DFT results

[DD-PBE0] single H substituting for one O in amorphous In–Ge oxide of composition In:Ge = 5:1, EF at the conduction band edge, referenced to half the total energies of O₂ and H₂ (remark: a learned potential made the glass; not checked against measurements): σ of the defect formation energy E^f over all sampled sites for q = +1 = 0.24 eV
[HSE06] H at an interstitial site in amorphous In-W oxide (In:W = 14:1 at. ratio), Fermi energy at EC, chemical potential set by ½H₂ (remark: a learned potential made the glass; not checked against measurements; single trapped electrons weren't searched, and may be lower in hybrids; some of its traps are shallow in r2SCAN, and may ionise in a larger cell): σ of the defect formation energy E^f over all sampled sites for q = -1 = 0.39 eV
[r²SCAN] chlorine substituting for oxygen in amorphous InGaZnO₄ with a low density of 5.24 g/cm³, EF at the conduction band edge, referenced to half the total energies of Cl₂ and O₂ (remark: a learned potential made the glass; not checked against measurements): σ of the defect formation energy E^f over all sampled sites for q = +1 = 0.28 eV
[r²SCAN] Cl on O's site in amorphous In-Ga-Zn oxide (In:Ga:Zn = 5:1:6), Fermi level at the conduction band minimum, against ½Cl2 and ½O2 (remark: a learned potential made the glass; not checked against measurements; the sites that gave a value needn't be typical; some sites trap no further electrons; some of its traps are shallow in r2SCAN, and may ionise in a larger cell): σ of the defect formation energy E^f over all sampled sites for q = -1 = 0.45 eV
[HSE06 (relaxed in HSE06)] amorphous indium gallium zinc oxide (In:Ga:Zn = 4:1:1 in atomic ratio) with interstitial oxygen, Fermi energy at EC, chemical potential set by ½O₂ (remark: a learned potential made the glass; not checked against measurements, and a related check on crystals missed): σ of the defect formation energy E^f over all sampled sites for q = -1 = 0.23 eV, σ of the defect formation energy E^f over all sampled sites for q = -2 = 0.32 eV
[DD-PBE0] V_O defect in amorphous In-Mg-Zn oxide, In/Mg/Zn = 3/1/2, Fermi energy at EC, chemical potential set by ½O₂ (remark: a learned potential made the glass; not checked against measurements): σ of the defect formation energy E^f over all sampled sites for q = +2 = 0.75 eV